Calculated properties

DFT (PBEsol) predicts that an ultrathin sheet of ordered Ge₀.₅Sn₀.₅S₀.₅Se₁.₅ (on the lattice of TiSnSSe3) (remark: doubtful) has a work function φ of 5.59 eV.

DFT (PBEsol) predicts that trigonal ordered K₀.₅Li₀.₅NbSe₂ (P3̄m1) (+2% uniaxial strain along [11-20]) has a lattice parameter along the a axis of 3.527 angstrom, a cell parameter along the c axis of 14.74 angstrom, a ρ of 5.657 g/cm3, an avg. NN distance r_NN of 2.680 angstrom, a shortest K nearest-neighbour distance of 3.176 angstrom and a longest center-to-vertex distance in the K coordination polyhedron of 3.593 angstrom.